Simulation summary

Compound	Case	Theory	Remark	Result
Hf on Ga's site near the interface of amorphous HfO2 on amorphous InGa3Zn2O8	3.8 Å into the amorphous InGa3Zn2O8 from interface 1, at a site bonded to 5 O, Fermi level at the VBM of amorphous InGa3Zn2O8, against hcp Hf and α-Ga	HSE	one site in one model; a hybrid's energy for a metal is a doubtful reference; not checked against measurements	E_form(q = +1) -7.35 eV
gaseous CoCp(py)⁻	doublet, anion of: (cyclopentadienyl)(pyridine)cobalt	ωB97X-D3(BJ)	-	shortest centre–ligand Co–C bond distance 2.157 angstrom; longest Co(center)–C(ligand) distance 2.217 angstrom; cobalt–nitrogen distance 1.934 angstrom; Cp–Co–N bond angle 164 degrees